formula, system, functional, remark, ⁶⁷Zn C_Q [MHz], η (EFG)
amorphous indium-zinc oxide (1:3 In:Zn), "Zn atom (bonded to 4 O; 2.97 Å from the defect) at interstitial H (charge -1; as a hydroxyl; nearest metals Zn at 2.4 Å, Zn at 2.4 Å, Zn at 2.7 Å, Zn at 2.8 Å and Zn at 2.9 Å)", DFT-r2SCAN, "such values missed their lab check; a learned potential made the glass; it may ionize in a larger cell; metals trap two of the electrons, and in HSE06 such forms are almost never as stable as charge +1; includes a lasting rearrangement of the glass", -15.8, 0.64